[LDA] hexagonal WV2CrN4 [#187]: density of states N(E) averaged over approximately EF ± 0.4 eV = 0.512 states/eV per atom
[r2SCAN] cubic Ag3Pt [#221], substitutional Ni on the Ag site, 1-in-24 replacement: density of states N(E) averaged over approximately EF ± 0.4 eV = 0.340 states/eV per atom, spin polarization near the Fermi level = -16.29 %, cell spin magnetic moment = 1.113 Bohr magnetons, maximum local spin moment = 0.921 Bohr magnetons